Calculated properties

We ran r²SCAN+rVV10 on thallium scandium chromium selenide (Tl<sub>3</sub>Sc<sub>2</sub>CrSe<sub>6</sub>) [C2/m, No. 12] and found that its zz component of the Sc electric-field-gradient tensor in its principal axis system is 0.40 ×10²¹ V/m², its Sc-site field-gradient asymmetry parameter is 0.90, its abs(C<sub>Q</sub>) for Sc is 2.12 MHz, its highest Sc NQR frequency is 0.415 MHz, its zz component of the Cr electric-field-gradient tensor in its principal axis system is 0.89 ×10²¹ V/m² and its Cr-site field-gradient asymmetry parameter is 0.85. We ran DFT (r2SCAN) on intermetallic Ba<sub>2</sub>Zn<sub>3</sub>Al<sub>4</sub>Sn [P-4m2, No. 115] and found that its zz component of the Ba electric-field-gradient tensor in its principal axis system is -4.05 ×10²¹ V/m², its Ba-site field-gradient asymmetry parameter is 0.93, its abs(C<sub>Q</sub>) for Ba is 23.1 MHz, its highest Ba NQR frequency is 13.1 MHz, its zz component of the Sn electric-field-gradient tensor in its principal axis system is -12.2 ×10²¹ V/m² and its Sn-site field-gradient asymmetry parameter is 0.00. We ran DFT (r2SCAN) on CrLuO<sub>4</sub>Cl [C2/m, No. 12] and found that its zz component of the Lu electric-field-gradient tensor in its principal axis system is -5.85 ×10²¹ V/m², its Lu-site field-gradient asymmetry parameter is 0.96, its abs(C<sub>Q</sub>) for Lu is 494 MHz, its highest Lu NQR frequency is 95.3 MHz, its zz component of the Cr electric-field-gradient tensor in its principal axis system is 3.44 ×10²¹ V/m² and its Cr-site field-gradient asymmetry parameter is 0.50. We ran r²SCAN+rVV10 on Y3CoBi [P21/m] and found that its zz component of the Bi electric-field-gradient tensor in its principal axis system is 12.1 ×10²¹ V/m², its Bi-site field-gradient asymmetry parameter is 0.58, its abs(C<sub>Q</sub>) for Bi is 123 MHz and its highest Bi NQR frequency is 20.0 MHz. When intermetallic HfCuIn [Cmcm, No. 63] is calculated with DFT (r2SCAN), the zz component of the Hf electric-field-gradient tensor in its principal axis system is 4.92 ×10²¹ V/m², the Hf-site field-gradient asymmetry parameter is 0.70, the abs(C<sub>Q</sub>) for Hf is 401 MHz, the highest Hf NQR frequency is 81.5 MHz, the zz component of the Cu electric-field-gradient tensor in its principal axis system is -0.77 ×10²¹ V/m² and the Cu-site field-gradient asymmetry parameter is 0.88. We ran DFT (r2SCAN) on ZrTi3V8 [Cm] and found that its zz component of the Zr electric-field-gradient tensor in its principal axis system is 4.06 ×10²¹ V/m², its Zr-site field-gradient asymmetry parameter is 0.36, its abs(C<sub>Q</sub>) for Zr is 17.3 MHz and its highest Zr NQR frequency is 5.06 MHz. When thallium neptunium tin telluride (Tl<sub>3</sub>NpSn<sub>2</sub>Te<sub>6</sub>) [C2/m, No. 12] is calculated with r²SCAN+rVV10, the zz component of the Sn electric-field-gradient tensor in its principal axis system is -1.49 ×10²¹ V/m² and the Sn-site field-gradient asymmetry parameter is 0.39. We ran r²SCAN+rVV10 on LiTl2NbS4 [Fddd] and found that its zz component of the Nb electric-field-gradient tensor in its principal axis system is -0.83 ×10²¹ V/m², its Nb-site field-gradient asymmetry parameter is 0.66, its abs(C<sub>Q</sub>) for Nb is 6.39 MHz, its highest Nb NQR frequency is 1.03 MHz, its zz component of the S electric-field-gradient tensor in its principal axis system is -2.38 ×10²¹ V/m² and its S-site field-gradient asymmetry parameter is 0.80. We ran r²SCAN+rVV10 on Cs3NpPu3Te8 [R-3m] and found that its zz component of the Cs electric-field-gradient tensor in its principal axis system is -8.78 ×10²¹ V/m², its Cs-site field-gradient asymmetry parameter is 0.48, its abs(C<sub>Q</sub>) for Cs is 0.728 MHz and its highest Cs NQR frequency is 0.152 MHz. When C<sub>19</sub>H<sub>18</sub>N<sub>2</sub>O [P-1, No. 2] is calculated with r²SCAN+rVV10, the zz component of the O electric-field-gradient tensor in its principal axis system is 16.7 ×10²¹ V/m², the O-site field-gradient asymmetry parameter is 0.74, the abs(C<sub>Q</sub>) for O is 10.3 MHz and the highest O NQR frequency is 2.85 MHz. We ran DFT (r2SCAN) on Cm4Se7S [P1] and found that its zz component of the S electric-field-gradient tensor in its principal axis system is -2.92 ×10²¹ V/m², its S-site field-gradient asymmetry parameter is 0.55, its abs(C<sub>Q</sub>) for S is 4.90 MHz and its highest S NQR frequency is 2.57 MHz. When intermetallic Y<sub>2</sub>Co<sub>3</sub>Al<sub>9</sub> [C2/c, No. 15] is calculated with DFT (r2SCAN), the zz component of the Y electric-field-gradient tensor in its principal axis system is -1.59 ×10²¹ V/m² and the Y-site field-gradient asymmetry parameter is 0.61.